First-principles data

[DFT-PBEsol] BaY₂Zr (space group P-6m2, no. 187), +1% uniaxial strain along [1-100]: atomic volume = 32 A^3/atom